r2SCAN gives a Ga atom (neighbours O at 1.84, 1.85 and 1.95 Å; H at 1.57 Å; nearest metal Ga at 3.10 Å; 1.57 Å from the defect) at an O vacancy holding one H (charge +1; as H on metal; the missing O was bonded to 2 Ga and 1 Zn; nearest metals Ga at 1.9 Å, Zn at 2.7 Å, Ga at 3.1 Å, Zn at 3.2 Å and Ga at 3.3 Å) in low-density amorphous InGaZnO4 (5.24 g/cm³) (remark: such values missed their lab check; a learned potential made the glass; the sign means little, as η is near 1) a ⁷¹Ga C_Q of 19.6 MHz and an EFG asymmetry parameter η of 1.
HSE06 gives Ge on P's site in zinc-blende InP in F-43m (in its lowest form at each charge) a ΔE_f (q = 0) at a hydrostatic volume change ΔV/V_0 = -1.5% of 51 meV, a ΔE_f (q = 0) at a hydrostatic volume change ΔV/V_0 = +1.5% of -52 meV, a change in defect formation energy at -2% biaxial strain in the (001) plane, most favorable orientation, charge state 0 of -2 meV, a change in defect formation energy at +2% biaxial strain in the (001) plane, most favorable orientation, charge state 0 of -128 meV, a change in defect formation energy at -1% strain under uniaxial stress along [110] for charge state 0, most favorable orientation of -24 meV and a change in defect formation energy at +1% strain under uniaxial stress along [110] for charge state 0, most favorable orientation of -32 meV.
r2SCAN+rVV10//rev-vdW-DF2 predicts that the reaction Mo(PhMe)2* + O* → Mo(cyclo[C(CH2)CHCHCHCHCH])(PhMe)* + OH* on Mo(110) (remark: this method puts whole depositions too far uphill) has a reaction energy with each species adsorbed separately of -2.79 eV.
ωB97M-V//ωB97X-D3(BJ) gives the dissociation of an isolated MoCl6 molecule into MoCl5 and Cl⁻ upon capture of a free electron (remark: not checked against measurements; far from the other functionals) a thermodynamic threshold energy at 0 K of -2.66 eV.